Simulation summary

## Si vacancy near the interface of nitrided SiO2 on the polar faces of 4H-SiC, 3.2 Å into the 4H-SiC from interface 1, the Si face, (0001), of 4H-SiC against nitrided SiO2, at a site bonded to 4 C
TASK results
remark: one site in one model; the defect moves or rebonds away from this site; its rebonding leaves an atom further out short of a bond; a broken-symmetry spin state; the same calculation in HSE06 missed its lab check
thermodynamic charge-state transition energy (+1/0) measured from the valence band top of 4H-SiC: 1.58 eV

## Si on C's site near the interface of Al2O3 on 4H-SiC(0001), 0.5 Å into the 4H-SiC from interface 2, the C face, (000-1), of 4H-SiC against Al2O3, at a site bonded to 1 O + 3 Si
r2SCAN meta-GGA results
remark: one site in one model; a metastable level in HSE06; involves a charge that breaks a bond of the interface's own; not converged with the cell's size; the same calculation in HSE06 missed its lab check
thermodynamic charge-state transition energy (0/-1) measured from the valence band top of 4H-SiC: 1.22 eV
thermodynamic charge-state transition energy (-1/-2) measured from the valence band top of 4H-SiC: 0.94 eV